Relaxed structures from a DFT study of these cases:
- an O vacancy with added S near the interface of amorphous Al2O3 on amorphous InGaZnO4
- an O vacancy near the interface of amorphous Al2O3 on amorphous InGaZnO4

They can include metastable forms and reference structures, such as a clean host or a free molecule. Learned potentials proposed many of the starting structures, and made any amorphous part.

A periodic cell (Al52Ga20In20O157SZn20, charge +6), relaxed in HSE06:
270
Lattice="11 0 0 0 11 0 0 0 25.6374" pbc="T T T"
O 9.407 7.537 0.13
O 7.548 9.546 0.163
In 3.086 3.687 0.381
O 5.788 7.338 0.605
In 9.393 10.281 0.679
Zn 3.527 0.539 0.765
O 1.465 7.821 0.834
Zn 6.279 10.637 0.919
O 8.774 5.291 1.045
In 3.765 7.833 1.022
O 5.477 3.137 1.1
Ga 5.618 5.495 1.075
S 9.769 6.461 1.124
O 3.712 5.553 1.162
In 1.329 5.873 1.339
Zn 0.598 2.452 1.562
O 3.205 9.823 1.634
Zn 1.295 9.885 1.731
O 0.003 0.622 1.802
O 2.708 2.149 1.762
O 5.309 0.319 2.329
O 0.749 4.181 2.365
O 9.431 7.051 2.497
Ga 5.85 2.083 2.563
O 8.762 10.27 2.656
O 6.242 5.471 2.837
O 4.31 7.689 3.064
O 7.467 1.729 3.315
Ga 10.269 0.017 3.404
Zn 8.099 5.519 3.417
O 1.152 6.557 3.422
O 0.386 9.468 3.45
Ga 2.871 1.962 3.64
In 4.117 9.836 3.604
O 4.649 2.555 3.913
Ga 10.814 7.741 3.871
Zn 4.995 4.596 4.143
Ga 1.266 4.676 4.078
O 2.709 0.246 4.155
Zn 2.952 6.972 4.302
In 7.405 10.777 4.279
O 9.234 4.353 4.373
In 5.968 7.355 4.423
O 5.949 9.39 4.419
Zn 8.69 2.537 4.519
O 1.65 2.883 4.6
O 3.16 5.063 4.555
O 10.207 1.216 4.734
O 7.813 6.743 5.053
O 2.915 8.693 5.133
Zn 1.502 9.995 5.1
O 6.305 3.977 5.458
O 10.568 7.861 5.606
Ga 5.527 2.33 5.708
O 8.785 10.011 5.654
O 6.577 0.88 5.894
Zn 0.057 2.887 5.891
O 0.781 4.905 5.896
O 4.937 6.731 6.135
In 8.305 4.877 6.182
In 2.667 4.011 6.481
O 3.928 2.247 6.59
O 9.229 2.626 6.666
In 8.71 8.165 6.712
In 9.785 0.431 6.806
O 0.853 10.668 6.79
Zn 0.272 6.512 6.862
In 3.838 8.26 7
Zn 2.593 0.869 7.2
O 4.14 10.346 7.31
O 1.303 2.584 7.376
O 9.389 6.224 7.446
Zn 5.579 5.469 7.559
O 1.75 7.641 7.624
In 6.382 10.788 7.706
O 6.981 8.752 7.774
O 7.297 4.468 7.932
O 3.969 4.436 7.995
Ga 0.842 9.241 8.008
O 8.414 0.41 8.359
O 5.994 1.857 8.543
In 8.003 2.553 8.539
O 10.116 8.844 8.452
Ga 4.334 2.694 8.623
O 3.282 1.139 9.115
Zn 8.481 5.52 9.13
O 4.175 8.301 9.075
In 0.326 3.077 9.162
Ga 3.877 10.19 9.226
O 10.915 1.04 9.378
O 5.872 6.144 9.389
O 1.958 9.735 9.405
O 9.434 3.784 9.59
Zn 2.268 7.553 9.645
In 6.298 8.177 9.702
O 5.684 10.395 9.8
Zn 1.615 0.491 10.114
O 1.823 3.969 10.127
Ga 9.982 7.916 10.104
O 8.305 7.102 10.244
O 4.563 3.403 10.42
O 0.482 6.921 10.393
In 9.363 0.211 10.456
Zn 6.021 1.283 10.543
Ga 4.724 5.271 10.506
O 7.926 1.72 10.625
O 3.219 6.393 10.851
Ga 2.947 3.004 11.322
O 9.768 9.371 11.266
O 2.123 1.423 11.663
In 1.283 5.388 11.689
In 9.097 3.013 11.769
O 3.414 9.35 11.836
Zn 7.525 6.379 12.023
Ga 4.248 7.52 12.033
O 5.922 8.476 11.977
O 5.444 5.935 12.13
O 10.927 3.732 12.238
O 5.191 1.234 12.257
O 10.084 1.039 12.43
O 8.085 4.638 12.466
Zn 4.986 10.338 12.451
O 2.868 4.211 12.649
Ga 0.87 1.231 12.964
Ga 9.824 8.935 13.074
O 8.323 7.798 13.251
Ga 2.283 9.101 13.292
O 0.551 8.256 13.394
Zn 4.386 4.889 13.523
O 3.238 7.355 13.532
Ga 5.971 2.026 13.679
O 7.845 2.205 13.718
O 0.658 5.594 13.694
Ga 6.709 8.466 13.799
O 1.482 10.735 13.83
Al 0.03 4.003 14.043
O 5.899 3.809 14.089
Al 7.735 4.102 14.109
O 6.263 10.214 14.068
O 0.764 2.404 14.335
O 9.529 10.023 14.528
Al 0.68 6.998 14.657
In 9.305 1.12 14.79
O 9.426 3.832 14.862
O 7.47 5.598 15.102
O 3.119 9.266 15.075
Al 3.648 7.535 15.327
O 5.765 7.628 15.25
O 5.356 1.467 15.368
O 4.14 5.722 15.375
O 10.216 7.267 15.57
Al 1.924 10.459 15.555
Al 6.204 10.95 15.665
O 3.071 3.405 15.773
O 1.983 6.806 15.792
Al 5.833 5.732 15.879
Al 1.411 2.531 16.035
Al 9.834 9.003 15.969
O 0.673 4.254 16.075
Al 2.462 5.06 16.057
Al 8.676 6.519 16.051
O 7.846 0.352 16.206
O 2.233 1.001 16.239
O 8.215 8.282 16.345
O 0.476 9.656 16.308
Al 4.629 2.806 16.358
O 10.52 1.901 16.535
Al 9.846 3.638 16.672
O 5.756 4.14 16.827
O 5.584 9.778 16.813
Al 6.549 8.239 16.93
O 8.11 2.857 17.236
O 8.994 5.201 17.228
O 3.995 7.688 17.264
O 6.705 6.404 17.413
Al 7.331 4.377 17.612
Al 7.915 1.199 17.746
O 2.738 10.18 17.679
O 2.534 5.212 17.829
Al 4.202 9.338 17.788
O 4.309 1.927 17.858
Al 2.666 1.06 18.037
O 1.557 2.572 18.029
Al 1.002 9.558 17.991
Al 2.764 6.879 18.269
Al 10.871 1.799 18.462
O 10.237 9.08 18.546
O 10.359 3.546 18.561
Al 1.198 4.298 18.62
O 1.444 7.982 18.632
O 0.857 0.22 18.695
O 6.532 0.546 18.668
O 9.325 0.838 18.741
O 6.815 8.506 18.722
O 0.198 5.75 19.03
Al 7.289 6.809 19.144
Al 9.524 5.075 19.288
Al 10.752 7.457 19.309
Al 5.107 1.475 19.375
O 7.559 4.703 19.361
O 9.008 6.846 19.402
O 4.603 9.348 19.572
Al 9.51 10.311 19.575
O 3.381 0.837 19.829
Al 6.448 9.963 19.751
O 3.57 6.715 19.862
O 2.02 4.177 20.27
O 6.04 6.364 20.348
O 6.011 2.752 20.381
Al 1.042 0.227 20.451
O 0.513 1.877 20.512
O 8.066 10.192 20.524
Al 4.936 7.757 20.595
Al 6.199 4.59 20.681
O 5.608 0.279 20.893
Al 3.076 5.419 20.941
Al 3.809 10.418 20.907
O 2.059 9.892 20.973
O 10.554 10.406 20.967
O 9.771 4.863 21.135
O 0.161 7.565 21.051
Al 1.38 3.031 21.415
O 6.286 8.743 21.414
Al 6.654 1.589 21.599
O 4.469 4.47 21.562
Al 1.839 8.089 21.624
O 3.704 8.348 21.827
Al 0.198 5.856 21.93
O 1.995 6.286 22.013
Al 7.677 9.531 22.099
O 8.277 2.228 22.22
Al 8.79 3.968 22.253
O 7.145 4.71 22.296
O 2.707 2.278 22.384
O 0.639 4.036 22.622
Al 10.809 9.834 22.566
Al 4.228 3.13 22.678
O 3.851 10.831 22.748
O 7.2 0.065 23.032
O 5.592 1.986 23.012
O 9.209 9.035 22.999
O 0.722 0.345 23.074
Al 2.458 0.741 23.249
O 1.002 8.687 23.194
Al 4.325 8.138 23.438
Al 6.471 5.8 23.521
O 10.486 6.28 23.515
O 4.995 6.579 23.49
Al 5.418 10.991 23.573
Al 8.308 1.318 23.773
Al 9.322 7.449 23.821
O 7.598 7.145 23.942
O 9.373 3.995 23.988
O 5.598 9.242 24.058
Al 0.203 3.992 24.289
O 4.269 3.421 24.419
O 9.573 0.509 24.623
O 3.18 8.419 24.717
Al 0.403 0.76 24.829
Al 1.463 8.624 24.867
O 2.261 0.841 24.972
Al 5.679 2.489 25.019
Al 6.671 8.231 25.034
O 7.492 2.308 25.051
O 6.559 4.888 25.106
O 5.237 0.729 25.221
O 0.207 2.489 25.257
Ga 8.154 4.029 25.302
O 1.456 4.772 25.258
O 0.384 9.943 25.51

A periodic cell (Al52Ga20In20O157SZn20, charge +6), relaxed in HSE06:
270
Lattice="11 0 0 0 11 0 0 0 25.6374" pbc="T T T"
Ga 8.594 3.64 0.011
O 7.387 9.289 0.083
O 8.246 5.583 0.338
In 2.792 3.924 0.434
In 9.247 10.012 0.493
O 5.762 7.094 0.579
Zn 3.583 0.617 0.755
Zn 6.25 10.554 0.759
S 9.293 6.489 0.925
O 1.443 7.894 0.919
In 3.722 7.698 1.036
O 5.878 3.508 1.067
Ga 5.57 5.441 1.421
O 3.711 5.557 1.385
In 0.775 6.059 1.444
O 0.37 0.749 1.546
Zn 0.25 2.711 1.471
O 9.404 3.34 1.549
O 3.349 9.793 1.516
O 3.14 2.294 1.672
Zn 1.412 9.868 1.672
O 5.404 0.487 2.127
O 8.765 7.109 2.16
O 1.128 4.232 2.297
Ga 5.917 2.229 2.484
O 8.9 10.482 2.478
Ga 10.462 0.201 3.098
O 6.309 5.63 3.117
O 4.406 7.85 3.118
O 7.393 1.871 3.443
Zn 8.999 2.854 3.407
In 4.422 9.988 3.355
Ga 3.022 2.099 3.498
O 1.026 6.587 3.518
O 0.586 9.727 3.504
Zn 8.289 5.816 3.593
O 4.783 2.693 3.903
O 3.083 0.36 4.071
Ga 1.373 4.726 4.081
O 6.248 9.559 4.196
O 10.144 1.479 4.327
Zn 5.077 4.698 4.329
O 9.272 4.438 4.429
Zn 3.266 6.938 4.372
In 6.14 7.546 4.449
In 7.731 10.999 4.377
O 1.744 2.86 4.516
Ga 0.699 8.114 4.478
O 3.193 5.058 4.621
O 2.467 8.548 5.146
Zn 1.785 10.45 5.056
O 7.89 6.833 5.246
Ga 5.587 2.317 5.683
Zn 0.046 2.678 5.689
O 6.224 4.065 5.743
O 8.94 10.127 5.823
O 0.777 4.792 5.882
O 6.609 0.875 5.964
O 4.867 6.826 5.965
O 10.793 8.028 6.009
In 8.382 4.717 6.251
In 2.65 3.89 6.458
O 3.988 2.18 6.595
In 8.758 8.175 6.764
O 0.925 10.645 6.757
Zn 0.278 6.311 6.945
In 3.727 8.154 7.045
O 9.569 2.529 7.083
In 9.884 0.379 7.2
Zn 2.628 0.808 7.237
O 1.337 2.424 7.256
O 4.087 10.231 7.269
Zn 5.606 5.286 7.451
O 9.422 6.142 7.496
O 1.782 7.423 7.708
O 6.953 8.712 7.724
Ga 0.789 9.027 7.741
In 6.343 10.743 7.712
O 3.931 4.397 7.976
O 7.373 4.382 8.006
O 8.285 0.32 8.534
O 10.094 8.871 8.485
O 5.957 1.802 8.602
Ga 4.311 2.635 8.589
In 7.962 2.486 8.657
In 0.169 2.998 8.896
O 3.263 1.052 9.128
O 4.149 8.238 9.104
Zn 8.521 5.473 9.177
Ga 3.82 10.108 9.225
O 10.796 0.93 9.291
O 5.789 6.08 9.263
O 1.882 9.631 9.253
In 6.257 8.1 9.623
O 9.406 3.751 9.716
Zn 2.145 7.576 9.709
O 5.629 10.321 9.803
Zn 1.512 0.367 10.009
O 1.61 3.88 10.028
Ga 9.916 7.926 10.111
O 8.228 7.09 10.231
O 4.436 3.367 10.371
Ga 4.607 5.239 10.373
O 0.371 6.893 10.444
In 9.26 0.185 10.536
Zn 5.946 1.215 10.546
O 7.843 1.713 10.733
O 3.111 6.339 10.826
Ga 2.786 2.951 11.184
O 9.688 9.341 11.311
O 1.982 1.357 11.555
In 1.17 5.303 11.646
In 9.063 3.034 11.78
O 3.347 9.31 11.777
O 5.354 5.869 12.027
Zn 7.421 6.348 11.993
Ga 4.178 7.456 11.987
O 5.855 8.41 12.005
O 5.143 1.168 12.269
O 10.884 3.692 12.32
Zn 4.956 10.269 12.403
O 10.01 1.012 12.46
O 8.036 4.643 12.499
O 2.766 4.113 12.567
Ga 0.812 1.23 12.926
Ga 9.76 8.869 13.1
O 8.264 7.729 13.287
Ga 2.237 9.087 13.253
Zn 4.305 4.794 13.414
O 0.508 8.237 13.398
O 3.189 7.36 13.513
Ga 5.929 1.988 13.666
O 0.689 5.554 13.724
O 7.798 2.199 13.771
Ga 6.646 8.422 13.791
O 1.431 10.721 13.79
O 5.826 3.78 14.069
Al 10.996 3.989 14.099
Al 7.677 4.074 14.122
O 6.235 10.171 14.076
O 0.644 2.323 14.367
O 9.47 9.973 14.546
Al 0.66 6.982 14.649
In 9.297 1.086 14.754
O 9.372 3.868 14.893
O 7.396 5.551 15.144
O 3.059 9.257 15.074
O 4.059 5.686 15.309
Al 3.6 7.522 15.294
O 5.705 7.588 15.254
O 5.323 1.425 15.363
Al 1.839 10.44 15.506
O 10.181 7.247 15.553
O 3.003 3.357 15.742
Al 6.197 10.922 15.66
Al 5.737 5.686 15.847
O 1.942 6.805 15.821
Al 1.347 2.49 16.043
Al 2.41 5.027 16.011
Al 8.657 6.477 16.013
Al 9.778 8.972 15.989
O 0.624 4.222 16.06
O 7.835 0.338 16.21
O 2.162 0.952 16.248
Al 4.569 2.766 16.32
O 0.424 9.638 16.324
O 8.168 8.212 16.405
O 10.443 1.886 16.57
Al 9.775 3.626 16.687
O 5.675 4.104 16.8
O 5.589 9.756 16.84
Al 6.474 8.162 16.936
O 3.967 7.695 17.23
O 8.052 2.878 17.254
O 8.94 5.21 17.252
O 6.572 6.353 17.445
Al 7.247 4.399 17.576
Al 7.91 1.213 17.727
O 2.706 10.174 17.748
O 4.252 1.902 17.832
O 2.485 5.188 17.788
Al 4.165 9.339 17.762
Al 2.616 1.044 18.038
O 1.51 2.556 18.017
Al 0.966 9.554 18.006
Al 2.71 6.867 18.183
Al 10.822 1.793 18.474
O 6.497 0.577 18.633
O 10.316 3.542 18.561
Al 1.17 4.279 18.612
O 1.407 7.962 18.627
O 10.2 9.077 18.578
O 0.806 0.219 18.709
O 9.271 0.832 18.786
O 6.69 8.42 18.785
O 0.173 5.734 19.065
Al 7.245 6.728 19.145
O 7.419 4.746 19.335
Al 9.5 5.051 19.311
Al 10.706 7.447 19.311
Al 5.055 1.494 19.351
O 8.956 6.817 19.424
O 4.607 9.392 19.576
Al 6.438 10.042 19.617
Al 9.484 10.304 19.623
O 3.636 6.683 19.738
O 3.369 0.868 19.845
O 2.047 4.152 20.221
O 5.962 2.717 20.362
Al 1.001 0.25 20.464
O 0.513 1.905 20.517
Al 4.87 7.803 20.484
O 7.995 10.081 20.505
O 6.037 6.378 20.552
Al 6.158 4.494 20.701
O 5.625 0.212 20.906
Al 3.067 5.433 20.856
O 2.028 9.909 20.95
Al 3.774 10.463 20.926
O 0.093 7.583 21.038
O 10.518 10.454 21.016
O 9.736 4.818 21.132
Al 1.398 3.05 21.419
Al 6.583 1.602 21.643
O 4.434 4.508 21.574
Al 1.763 8.14 21.602
O 6.41 8.434 21.677
Al 0.189 5.854 21.85
O 3.706 8.361 21.773
O 1.999 6.351 21.885
O 8.198 2.281 22.197
O 7.152 4.87 22.194
Al 7.685 9.563 22.163
Al 8.725 4.033 22.337
Al 6.589 6.632 22.389
O 2.676 2.335 22.469
O 0.733 4.161 22.563
Al 10.819 9.978 22.658
O 3.786 10.883 22.732
Al 4.158 3.248 22.793
O 7.156 0.114 23.041
O 5.491 2.069 22.996
O 9.249 9.187 23.045
O 0.653 0.46 23.16
O 0.983 8.735 23.174
Al 2.392 0.784 23.317
O 10.465 6.254 23.422
Al 4.247 8.185 23.424
Al 5.344 0.045 23.6
O 5.298 6.816 23.564
O 7.697 7.251 23.671
Al 9.399 7.521 23.725
Al 8.304 1.395 23.765
O 9.441 3.869 24.012
O 5.429 9.321 24.133
Al 0.235 4.148 24.216
O 4.212 3.561 24.546
O 3.077 8.165 24.686
O 9.519 0.682 24.794
Al 6.457 7.934 24.819
O 7.403 2.464 24.889
Al 1.406 8.591 24.874
O 2.267 0.591 25.023
Al 5.641 2.606 25.024
Al 0.423 0.789 25.08
O 0.577 2.623 25.138
O 5.251 0.855 25.195
O 1.267 5.119 25.286
O 0.26 9.874 25.459
O 9.502 7.66 25.589
